Within LAK on r2SCAN geometries, hexagonal wurtzite-phase CdSe, space group P6₃mc (No. 186), with In on 6.25% of the Cd sites (1.1×10^21 cm^-3) (regular array of uncharged dopant atoms, r2SCAN+rVV10-optimized cell of the undoped host, spin-orbit effects omitted) (remark: not checked against measurements) is found to have a spectral weight of the unfolded band at the Fermi surface of 61 %, an In character of the band at the Fermi surface of 27 % and a replaced-atom character of the undoped band at the Fermi surface of 2.9 %.